ZnMe2 adsorbed on Ir(111), with a quarter layer of O in fcc hollows (2×2), coverage 0.98 per nm², reacted: split into ZnCH3 (on Ir) and CH3 (on Ir), 1 Zn-C bond opened / r2SCAN+rVV10 / shortest interfacial Zn-Ir bond, adsorbate Zn to substrate Ir 2.59 Å / shortest interfacial C-Ir bond, adsorbate C to substrate Ir 2.10 Å